Simulation summary

Crystal & Symmetry & Case & Functional & Result \\
\hline
V$_{2}$W$_{3}$ & C2/m & +3.6% uniaxial strain along [001], other dimensions held & LAK & density of states within about 0.2 eV of the Fermi energy 0.645 states/eV per atom \\
Ga$_{2}$AlB$_{3}$N$_{6}$ & R3 & at 1.5 GPa & rev-vdW-DF2 & V/N 10.9 A^3/atom \\